Calculated properties

When SnGeSiCO8 in Imm2 is calculated with SevenNet-l3i5 (machine-learned potential), the E_form is -1.5 eV atom⁻¹.
When geikielite (MgTiO3) is calculated with HSE06 hybrid DFT, the theoretical bandgap energy is 5.3 eV. In experiments on it, the band gap is 3.7 eV (298 K).
When TiTaAl4 intermetallic in Imma is calculated with SevenNet-0 (machine-learned potential), the bulk modulus is 113 GPa.
We ran DFT (PBE) on the zinc chromium selenide ZnCr2Se4 in Fd-3m (uniaxial [111] strain of -1.6%) and found that its lattice parameter a is 10.56 angstrom, its mass per unit volume is 5.471 g/cm^3, its mean nearest-neighbor separation is 2.492 angstrom, its shortest center-to-vertex distance in the Cr coordination polyhedron is 2.534 angstrom, its largest Cr–ligand distance in the first coordination shell is 2.539 angstrom and its mean strain normal to the load axis is 0.431 %. In experiments on unstrained ZnCr2Se4 (spinel, Fd-3m), a = 10.494 Å and the density is 5.49 g/cm³ (pycnometric).